Simulation summary

ScNbO4 (space group P-4m2), at 5 GPa / LAK / volume: 10.7 Å³ per atom
S3SeZr2 (space group No. 156) / PBE+D3(BJ) / theoretical smallest direct gap: 1.012 eV